Relaxed structures from a DFT study of RuCpEt(CO)2 adsorbed on amorphous SiO2 with 4.1 Si-CH3 per nm²

They can include metastable forms and reference structures, such as a clean host or a free molecule. Learned potentials proposed many of the starting structures, and made any amorphous part.

A slab (C15H34O56RuSi29), relaxed in r2SCAN+rVV10 with the first 34 atoms held:
135
Lattice="12.0481 0 0 -0.1842 12.0409 0 0 0 32" pbc="T T F"
H 6.495 8.504 5
H 1.397 2.37 5.221
H 5.891 4.253 5.189
H 11.44 11.547 5.236
O 0.269 11.591 5.618
O 0.771 2.226 5.933
O 8.161 3.645 6.092
H 10.633 4.226 6.212
Si 6.606 3.958 6.436
Si 6.571 8.685 6.449
Si 0.771 0.764 6.654
O 7.192 10.182 6.744
H 2.94 4.14 6.884
Si 9.444 3.98 7.027
O 5.941 2.668 7.147
O 7.549 7.546 7.092
O 5.076 8.57 7.086
O 2.237 0.405 7.21
O 6.488 5.182 7.481
O 9.145 0.083 7.704
O 11.695 0.874 7.784
O 9.067 5.368 7.81
O 3.884 10.753 7.875
O 9.703 2.679 7.951
Si 7.654 6.183 7.968
Si 7.948 10.878 8
Si 3.326 0.06 8.346
Si 10.2 1.178 8.301
Si 4.285 9.267 8.312
O 8.806 9.659 8.647
O 2.967 8.441 8.835
O 6.863 11.426 9.101
O 5.329 9.28 9.562
O 2.308 11.819 9.685
Si 2.994 4.306 8.335
O 2.99 5.9 8.476
O 4.47 1.163 8.658
Si 5.354 2.518 8.665
O 4.363 3.743 8.985
O 1.772 3.637 9.169
O 7.333 6.452 9.529
Si 2.849 7.03 9.592
O 6.511 2.619 9.814
O 10.332 1.087 9.901
Si 9.222 9.484 10.204
O 1.42 6.824 10.334
O 10.7 10.049 10.44
O 11.705 3.273 10.584
O 4.147 7.026 10.579
Si 1.277 3.344 10.688
O 9.045 7.972 10.716
Si 7.105 11.453 10.71
O 9.011 3.141 10.824
Si 10.437 2.335 10.934
Si 4.983 8.392 10.912
Si 7.568 2.403 11.025
Si 7.708 7.084 10.965
Si 2.023 0.326 11.128
O 7.925 0.836 11.065
O 8.198 10.35 11.094
O 1.973 1.957 11.2
O 0.336 11.863 11.356
O 6.425 7.956 11.512
O 1.648 4.603 11.676
Si 11.455 10.616 11.749
O 5.882 11.224 11.743
Si 1.165 6.162 11.801
O 3.973 9.246 11.847
O 8.067 5.991 12.077
O 0.337 9.369 12.195
O 2.791 11.664 12.245
O 10.728 1.773 12.408
O 11.712 6.223 12.426
O 7.042 2.709 12.536
O 1.95 7.207 12.794
Si 3.38 10.306 12.92
O 10.41 11.196 12.864
H 10.386 4.307 13.18
H 8.908 3.441 13.306
Si 1.159 8.552 13.323
Si 5.995 11.179 13.4
Si 10.318 0.655 13.506
Si 8.566 5.841 13.633
H 7.109 9.059 13.685
H 8.312 10.336 13.719
C 9.468 4.237 13.764
O 6.212 0.653 13.949
O 8.755 0.965 13.854
Si 7.344 1.802 13.894
O 2.267 9.586 13.865
O 4.559 10.659 13.943
Si 11.327 6.646 13.995
O 9.732 6.949 14.011
C 7.308 10.07 14.039
O 2.721 2.761 14.205
O 0.057 8.045 14.387
H 6.292 5.429 14.46
H 6.729 7.128 14.605
C 7.102 6.109 14.727
H 0.356 0.709 14.783
H 9.732 3.962 14.784
H -0.053 4.376 14.799
C 11.343 0.822 15.019
H 7.271 10.064 15.132
C -0.057 5.394 15.184
C 2.772 2.428 15.307
C 7.096 2.748 15.45
H 0.977 5.669 15.405
H 11.207 1.797 15.49
H 6.073 3.135 15.456
H 7.776 3.571 15.637
H 11.083 0.054 15.751
H 7.34 5.968 15.783
H 2.591 11.091 15.839
H 3.519 4.948 15.965
H 11.449 5.397 16.132
H 5.187 0.18 16.206
H 7.178 2.039 16.278
C 2.916 11.604 16.73
C 4.391 0.156 16.933
Ru 2.828 1.825 17.058
C 3.448 4.935 17.055
H 2.414 5.17 17.319
C 1.24 2.68 17.445
H 4.934 3.413 17.381
H 4.072 5.756 17.429
C 3.889 3.606 17.638
O 0.225 3.164 17.707
C 2.161 11.794 17.908
H 1.146 11.464 18.07
C 4.42 0.689 18.245
H 5.245 1.223 18.691
H 3.819 3.632 18.729
C 3.158 0.462 18.854
H 2.874 0.74 19.857
